Calculated properties

formula; space group; method; formation energy [eV per atom]
PbThTe; P4/nmm; r²SCAN+rVV10; -1.04
ZrCoP; Pnma; r2SCAN; -1.14
Rb10CdBr12F48; P422; r²SCAN+rVV10; -1.71
Cs3PO2S2; Pnma; r²SCAN+rVV10; -1.83
YFeSi2; P21/m; r2SCAN; -0.62
Cs3LaCu2Te4; C2/m; r²SCAN+rVV10; -1.14
Sr3BiCuSnTe6; P63; r2SCAN; -0.98
Ca3AsN; Imma; r²SCAN+rVV10; -1.33
Cu3AlS4; P-43m; r²SCAN+rVV10; -0.63
CuAu4; I4/m; r2SCAN; -0.01
RhBe2; Fd-3m; PBEsol; -0.47
BiFeO4; Cmmm; r2SCAN; -1.18
CuPS; C2221; r2SCAN; -0.26
TlBiHg2Te4; P-3m1; r²SCAN+rVV10; -0.21
NaHgBi; P63mc; r2SCAN; -0.28
Li2SnSiS4; Cm; PBEsol; -0.92